Calculated properties

At the r²SCAN level, Sr3GaB3O9 (space group R-3) shows a modulus of rigidity of 55 GPa and a modulus of elasticity of 139 GPa.
At the r²SCAN level, Sc5Te2 (space group Cmcm) shows a modulus of rigidity of 33 GPa and a modulus of elasticity of 85 GPa.
At the r²SCAN level, YPtSb (space group F-43m) shows a modulus of rigidity of 53 GPa and a modulus of elasticity of 136 GPa.
At the r²SCAN level, Ti3ZrC2 (space group P-3m1) shows a modulus of rigidity of 52 GPa and a modulus of elasticity of 138 GPa.
At the r²SCAN level, Ti10Si3As3 (space group P-62m) shows a modulus of rigidity of 74 GPa and a modulus of elasticity of 188 GPa.
According to r2SCAN+rVV10, Ag3GeTe4 (space group I-42m) has a modulus of rigidity of 9 GPa and a modulus of elasticity of 26 GPa.
At the r2SCAN+rVV10 level, Zr2Se3S3 (space group Pm) shows a modulus of rigidity of 21 GPa and a modulus of elasticity of 53 GPa.
At the r²SCAN level, ZnTiZrN (space group Cmcm) shows a modulus of rigidity of 107 GPa and a modulus of elasticity of 262 GPa.
At the r2SCAN+rVV10 level, PtHgTeO6 (space group P-31c) shows a modulus of rigidity of 38 GPa and a modulus of elasticity of 105 GPa.
According to r²SCAN, Ti2S3 (space group C2/m) has a modulus of rigidity of 62 GPa and a modulus of elasticity of 149 GPa.
According to r²SCAN, AlBaNaH6 (space group Pnma) has a modulus of rigidity of 22 GPa and a modulus of elasticity of 55 GPa.
As measured, P2O5 (amorphous) has a shear modulus of 12.1 GPa and a Young's modulus of 31.4 GPa. At the r²SCAN level, o-P2O5 shows a modulus of rigidity of 25 GPa and a modulus of elasticity of 64 GPa.
At the r²SCAN level, Sc3TiN4 (space group Cmmm) shows a modulus of rigidity of 183 GPa and a modulus of elasticity of 436 GPa.
According to r²SCAN, Ti3Ba3O8 (space group C2/m) has a modulus of rigidity of 89 GPa and a modulus of elasticity of 222 GPa.
At the r²SCAN level, NiDyGe (space group Pnma) shows a modulus of rigidity of 63 GPa and a modulus of elasticity of 160 GPa.
According to r²SCAN, Ga2Au3Y (space group C2/m) has a modulus of rigidity of 32 GPa and a modulus of elasticity of 88 GPa.
According to r²SCAN, Sn2In2CuAgS8 (space group Imm2) has a modulus of rigidity of 28 GPa and a modulus of elasticity of 75 GPa.
At the r²SCAN level, GaCu8 (space group I4/mmm) shows a modulus of rigidity of 52 GPa and a modulus of elasticity of 141 GPa.
According to r²SCAN, Zn2CdMgSe4 (space group I-4) has a modulus of rigidity of 22 GPa and a modulus of elasticity of 58 GPa.
At the r2SCAN+U level, CoSnF6 (space group R-3) shows a modulus of rigidity of 26 GPa and a modulus of elasticity of 59 GPa.
According to r2SCAN+rVV10, Ca2Sr2Sb2O (space group I4/mmm) has a modulus of rigidity of 36 GPa and a modulus of elasticity of 88 GPa.
According to r²SCAN, cubic double perovskite MoZnSr2O6 (treated as non-magnetic) has a modulus of rigidity of 72.8 GPa and a modulus of elasticity of 189 GPa.
At the r²SCAN level, CaKAsO4 (space group Cmcm) shows a modulus of rigidity of 39 GPa and a modulus of elasticity of 100 GPa.
According to r²SCAN, HgLi2GeSe4 (space group I-42m) has a modulus of rigidity of 15 GPa and a modulus of elasticity of 41 GPa.